{"compound": "reaction Rh(acac)(cod)(g) + 11/4 chd(g) → Rh(s) + 55/12 C6H6(g) + 2 CO(g) + 27/4 H2(g)", "system": "acac: acetylacetonate, chd: 1,3-cyclohexadiene, cod: 1,5-cyclooctadiene", "method": "rev-vdW-DF2", "remark": "this method missed its lab check, putting depositions too far uphill", "reaction energy from total electronic energies [eV]": 3.10, "Gibbs free energy change at 200 °C for gaseous reactants and products each at 1 bar [eV]": -4.53, "Gibbs free energy change at 300 °C for gaseous reactants and products each at 1 bar [eV]": -5.79, "Gibbs free energy change at 400 °C for gaseous reactants and products each at 1 bar [eV]": -7.07}
{"compound": "reaction Mo(N(CH3)2)4(g) + 3 CH3CH2OH(g) → Mo(s) + HN(CH3)2(g) + 3 CH3CHO(g) + 3/2 C2H2(g) + 3 HCN(g) + 17/2 H2(g)", "method": "rev-vdW-DF2", "remark": "this method missed its lab check, putting depositions too far uphill", "reaction energy from total electronic energies [eV]": 11.72, "Gibbs free energy change at 200 °C for gaseous reactants and products each at 1 bar [eV]": 0.80, "Gibbs free energy change at 300 °C for gaseous reactants and products each at 1 bar [eV]": -1.00, "Gibbs free energy change at 400 °C for gaseous reactants and products each at 1 bar [eV]": -2.82}
{"compound": "reaction IrCp(CO)2(g) + Al(CH3)3(g) + H2(g) → IrAl(s) + CpH(g) + 1/3 C2H2(g) + 2 CO(g) + 7/3 CH4(g)", "method": "r2SCAN+rVV10//rev-vdW-DF2", "remark": "this method missed its lab check, putting depositions too far uphill", "reaction energy from total electronic energies [eV]": -1.30, "Gibbs free energy change at 200 °C for gaseous reactants and products each at 1 bar [eV]": -2.73, "Gibbs free energy change at 300 °C for gaseous reactants and products each at 1 bar [eV]": -3.03, "Gibbs free energy change at 400 °C for gaseous reactants and products each at 1 bar [eV]": -3.32}
{"compound": "reaction 2 Ta(CH3)3Cl2(g) + 26/7 [AlH(CH3)2]2(g) → Ta2Al(s) + 17/7 Al(CH3)3(g) + 43/14 Al(CH3)2Cl(g) + 13/14 AlH(CH3)Cl(g) + 13/2 CH4(g)", "method": "RPBE//rev-vdW-DF2", "remark": "this method missed its lab check, putting depositions too far uphill", "reaction energy from total electronic energies [eV]": -5.42, "Gibbs free energy change at 200 °C for gaseous reactants and products each at 1 bar [eV]": -9.73, "Gibbs free energy change at 300 °C for gaseous reactants and products each at 1 bar [eV]": -10.67, "Gibbs free energy change at 400 °C for gaseous reactants and products each at 1 bar [eV]": -11.58}
{"compound": "reaction Ti(N(CH3)2)4(g) + 7 AlH3(N(CH3)3)(g) → Al3Ti(s) + 4 AlH2(N(CH3)2)(g) + 7 N(CH3)3(g) + 13/2 H2(g)", "method": "RPBE//rev-vdW-DF2", "remark": "this method missed its lab check, putting depositions too far uphill", "reaction energy from total electronic energies [eV]": 0.33, "Gibbs free energy change at 200 °C for gaseous reactants and products each at 1 bar [eV]": -5.89, "Gibbs free energy change at 300 °C for gaseous reactants and products each at 1 bar [eV]": -7.07, "Gibbs free energy change at 400 °C for gaseous reactants and products each at 1 bar [eV]": -8.26}
{"compound": "reaction 74/7 Ni2Si(s) + Ni(tmeda)Cl2(g) → 5/7 Ni31Si12(s) + 1/2 Si3N4(s) + 2 C(s) + 1/2 SiCl4(g) + 4 CH4(g)", "system": "tmeda: tetramethylethylenediamine", "method": "r2SCAN+rVV10//rev-vdW-DF2", "remark": "this method missed its lab check, putting depositions too far uphill", "reaction energy from total electronic energies [eV]": -4.49, "Gibbs free energy change at 200 °C for gaseous reactants and products each at 1 bar [eV]": -7.23, "Gibbs free energy change at 300 °C for gaseous reactants and products each at 1 bar [eV]": -7.71, "Gibbs free energy change at 400 °C for gaseous reactants and products each at 1 bar [eV]": -8.18}
{"compound": "reaction WO2Cl2(g) + 10 SiH3Cl(g) → WSi2(s) + 6 SiCl2(g) + 2 SiO(g) + 15 H2(g)", "method": "optB88-vdW//rev-vdW-DF2", "remark": "this method missed its lab check, putting depositions too far uphill", "reaction energy from total electronic energies [eV]": 9.03, "Gibbs free energy change at 200 °C for gaseous reactants and products each at 1 bar [eV]": 1.26, "Gibbs free energy change at 300 °C for gaseous reactants and products each at 1 bar [eV]": -0.18, "Gibbs free energy change at 400 °C for gaseous reactants and products each at 1 bar [eV]": -1.64}
{"compound": "reaction TaCp(CO)4(g) + 3 Al(C2H5)3(g) → Al3Ta(s) + CpH(g) + 9 C2H4(g) + 4 CO(g) + 4 H2(g)", "method": "RPBE//rev-vdW-DF2", "remark": "this method missed its lab check, putting depositions too far uphill", "reaction energy from total electronic energies [eV]": 9.07, "Gibbs free energy change at 200 °C for gaseous reactants and products each at 1 bar [eV]": -1.14, "Gibbs free energy change at 300 °C for gaseous reactants and products each at 1 bar [eV]": -2.97, "Gibbs free energy change at 400 °C for gaseous reactants and products each at 1 bar [eV]": -4.78}
{"compound": "reaction Ir(MeCp)(cod)(g) + 14 (CH3)2NNH2(g) → Ir(s) + 14 CH3NCH2(g) + 14 HCN(g) + 47/2 H2(g)", "system": "cod: 1,5-cyclooctadiene", "method": "rev-vdW-DF2", "remark": "this method missed its lab check, putting depositions too far uphill", "reaction energy from total electronic energies [eV]": 26.17, "Gibbs free energy change at 200 °C for gaseous reactants and products each at 1 bar [eV]": -6.31, "Gibbs free energy change at 300 °C for gaseous reactants and products each at 1 bar [eV]": -11.64, "Gibbs free energy change at 400 °C for gaseous reactants and products each at 1 bar [eV]": -17.06}
{"compound": "the reaction 5 Al(C2H5)3(g) + TaI5(g) → Ta(s) + 5 Al(C2H5)2I(g) + 5/2 C2H4(g) + 5/2 C2H6(g)", "method": "rev-vdW-DF2", "remark": "this method missed its lab check, putting depositions too far uphill", "reaction energy from total electronic energies [eV]": -1.84, "Gibbs free energy change at 200 °C for gaseous reactants and products each at 1 bar [eV]": -4.63, "Gibbs free energy change at 300 °C for gaseous reactants and products each at 1 bar [eV]": -5.19, "Gibbs free energy change at 400 °C for gaseous reactants and products each at 1 bar [eV]": -5.73}
{"compound": "reaction Ni(CH2CHCH2)Cp(g) + SiH4(g) → NiSi(s) + CpH(g) + CH3CHCH2(g) + H2(g)", "method": "optB88-vdW//rev-vdW-DF2", "remark": "this method missed its lab check, putting depositions too far uphill", "reaction energy from total electronic energies [eV]": -2.06, "Gibbs free energy change at 200 °C for gaseous reactants and products each at 1 bar [eV]": -2.61, "Gibbs free energy change at 300 °C for gaseous reactants and products each at 1 bar [eV]": -2.75, "Gibbs free energy change at 400 °C for gaseous reactants and products each at 1 bar [eV]": -2.88}
{"compound": "reaction Rh(EtCp)(CO)2(g) → Rh(s) + 23/4 C(s) + CO2(g) + 9/4 CH4(g)", "method": "optB88-vdW//rev-vdW-DF2", "remark": "this method missed its lab check, putting depositions too far uphill", "reaction energy from total electronic energies [eV]": -3.64, "Gibbs free energy change at 200 °C for gaseous reactants and products each at 1 bar [eV]": -4.80, "Gibbs free energy change at 300 °C for gaseous reactants and products each at 1 bar [eV]": -5.02, "Gibbs free energy change at 400 °C for gaseous reactants and products each at 1 bar [eV]": -5.23}
{"compound": "reaction Ni(acac)2(g) + 2 SiH3CH3(g) → NiSi2(s) + 2 CH3C(O)CHCCH2(g) + 2 HCHO(g) + 5 H2(g)", "system": "acac: acetylacetonate", "method": "optB88-vdW//rev-vdW-DF2", "remark": "this method missed its lab check, putting depositions too far uphill", "reaction energy from total electronic energies [eV]": 6.44, "Gibbs free energy change at 200 °C for gaseous reactants and products each at 1 bar [eV]": 1.58, "Gibbs free energy change at 300 °C for gaseous reactants and products each at 1 bar [eV]": 0.74, "Gibbs free energy change at 400 °C for gaseous reactants and products each at 1 bar [eV]": -0.10}
{"compound": "reaction CoH(PF3)4(g) + SiH3CH3(g) → CoSi(s) + 4 PF3(g) + 3/2 H2(g) + CH4(g)", "method": "r2SCAN+rVV10//rev-vdW-DF2", "remark": "this method missed its lab check, putting depositions too far uphill", "reaction energy from total electronic energies [eV]": 1.39, "Gibbs free energy change at 200 °C for gaseous reactants and products each at 1 bar [eV]": -1.93, "Gibbs free energy change at 300 °C for gaseous reactants and products each at 1 bar [eV]": -2.57, "Gibbs free energy change at 400 °C for gaseous reactants and products each at 1 bar [eV]": -3.19}
{"compound": "reaction 3/2 Zn(C2H5)2(g) + RuOF4(g) → Ru(s) + 3/2 ZnF2(g) + 1/2 CF2O(g) + 5/2 C2H6(g) + 1/2 CO(g)", "method": "optB88-vdW//rev-vdW-DF2", "remark": "this method missed its lab check, putting depositions too far uphill", "reaction energy from total electronic energies [eV]": -5.02, "Gibbs free energy change at 200 °C for gaseous reactants and products each at 1 bar [eV]": -6.53, "Gibbs free energy change at 300 °C for gaseous reactants and products each at 1 bar [eV]": -6.83, "Gibbs free energy change at 400 °C for gaseous reactants and products each at 1 bar [eV]": -7.12}
{"compound": "reaction 5/2 [Al(N(CH3)2)3]2(g) + [NiCl2]2(g) → Ni2Al3(s) + 2 Al(N(CH3)2)Cl2(g) + 13/2 HN(CH3)2(g) + 13/2 CH3NCH2(g)", "method": "r2SCAN+rVV10//rev-vdW-DF2", "remark": "this method missed its lab check, putting depositions too far uphill", "reaction energy from total electronic energies [eV]": 8.16, "Gibbs free energy change at 200 °C for gaseous reactants and products each at 1 bar [eV]": -1.74, "Gibbs free energy change at 300 °C for gaseous reactants and products each at 1 bar [eV]": -3.64, "Gibbs free energy change at 400 °C for gaseous reactants and products each at 1 bar [eV]": -5.52}
{"compound": "reaction Co(EtCp)2(g) + AlH3(N(CH3)3)(g) → CoAl(s) + 3/4 CH2CHCCH(g) + 13/2 C2H4(g) + HCN(g)", "method": "r2SCAN+rVV10//rev-vdW-DF2", "remark": "this method missed its lab check, putting depositions too far uphill", "reaction energy from total electronic energies [eV]": 6.00, "Gibbs free energy change at 200 °C for gaseous reactants and products each at 1 bar [eV]": 0.70, "Gibbs free energy change at 300 °C for gaseous reactants and products each at 1 bar [eV]": -0.33, "Gibbs free energy change at 400 °C for gaseous reactants and products each at 1 bar [eV]": -1.35}
{"compound": "reaction Ti(N(CH3)2)4(g) + 2/3 Si3H8(g) → TiSi2(s) + 4 CH3NCH2(g) + 14/3 H2(g)", "method": "rev-vdW-DF2", "remark": "this method missed its lab check, putting depositions too far uphill", "reaction energy from total electronic energies [eV]": 4.43, "Gibbs free energy change at 200 °C for gaseous reactants and products each at 1 bar [eV]": -0.58, "Gibbs free energy change at 300 °C for gaseous reactants and products each at 1 bar [eV]": -1.47, "Gibbs free energy change at 400 °C for gaseous reactants and products each at 1 bar [eV]": -2.36}
{"compound": "reaction 40/13 Al3Ta(s) + TaCp(CO)4(g) → 4/3 Al2O3(s) + 1.641 Al4C3(s) + 53/13 TaC(s) + 5/2 H2(g)", "method": "RPBE//rev-vdW-DF2", "remark": "this method missed its lab check, putting depositions too far uphill", "reaction energy from total electronic energies [eV]": -13.21, "Gibbs free energy change at 200 °C for gaseous reactants and products each at 1 bar [eV]": -13.59, "Gibbs free energy change at 300 °C for gaseous reactants and products each at 1 bar [eV]": -13.51, "Gibbs free energy change at 400 °C for gaseous reactants and products each at 1 bar [eV]": -13.45}
{"compound": "reaction 2 WOF4(g) + 3 SiHCl3(g) + 3 H2(g) → W(s) + WO2F2(g) + 3 SiF2(g) + 9 HCl(g)", "method": "rev-vdW-DF2", "remark": "this method missed its lab check, putting depositions too far uphill", "reaction energy from total electronic energies [eV]": 7.36, "Gibbs free energy change at 200 °C for gaseous reactants and products each at 1 bar [eV]": 3.41, "Gibbs free energy change at 300 °C for gaseous reactants and products each at 1 bar [eV]": 2.63, "Gibbs free energy change at 400 °C for gaseous reactants and products each at 1 bar [eV]": 1.85}
{"compound": "reaction 4/3 Al(N(CH3)2)3(g) + 1/2 [RhCl(CO)2]2(g) → RhAl(s) + 1/3 AlCl3(g) + 4 CH3NCH2(g) + 2 CO(g) + 2 H2(g)", "method": "optB88-vdW//rev-vdW-DF2", "remark": "this method missed its lab check, putting depositions too far uphill", "reaction energy from total electronic energies [eV]": 4.41, "Gibbs free energy change at 200 °C for gaseous reactants and products each at 1 bar [eV]": -0.98, "Gibbs free energy change at 300 °C for gaseous reactants and products each at 1 bar [eV]": -1.93, "Gibbs free energy change at 400 °C for gaseous reactants and products each at 1 bar [eV]": -2.88}
{"compound": "reaction 7/4 TiI4(g) + 1/2 Si2Cl6(g) + 7/2 H2(g) → TiSi(s) + 3/4 TiCl4(g) + 7 HI(g)", "method": "r2SCAN+rVV10//rev-vdW-DF2", "remark": "this method missed its lab check, putting depositions too far uphill", "reaction energy from total electronic energies [eV]": 5.19, "Gibbs free energy change at 200 °C for gaseous reactants and products each at 1 bar [eV]": 3.57, "Gibbs free energy change at 300 °C for gaseous reactants and products each at 1 bar [eV]": 3.28, "Gibbs free energy change at 400 °C for gaseous reactants and products each at 1 bar [eV]": 2.99}
{"compound": "reaction Ni(Me-amd)2(g) + 5 AlH3(N(CH3)3)(g) → NiAl3(s) + 2 AlH2(Me-amd)(g) + 5 N(CH3)3(g) + 11/2 H2(g)", "system": "Me-amd: N,N'-dimethylacetamidinate", "method": "r2SCAN+rVV10//rev-vdW-DF2", "remark": "this method missed its lab check, putting depositions too far uphill", "reaction energy from total electronic energies [eV]": -3.64, "Gibbs free energy change at 200 °C for gaseous reactants and products each at 1 bar [eV]": -7.87, "Gibbs free energy change at 300 °C for gaseous reactants and products each at 1 bar [eV]": -8.68, "Gibbs free energy change at 400 °C for gaseous reactants and products each at 1 bar [eV]": -9.50}
{"compound": "the reaction Ru(acac)3(g) → Ru(s) + 27/4 C(s) + 3 CO2(g) + 21/4 CH4(g)", "system": "acac: acetylacetonate", "method": "rev-vdW-DF2", "remark": "this method missed its lab check, putting depositions too far uphill", "reaction energy from total electronic energies [eV]": -4.47, "Gibbs free energy change at 200 °C for gaseous reactants and products each at 1 bar [eV]": -9.47, "Gibbs free energy change at 300 °C for gaseous reactants and products each at 1 bar [eV]": -10.40, "Gibbs free energy change at 400 °C for gaseous reactants and products each at 1 bar [eV]": -11.32}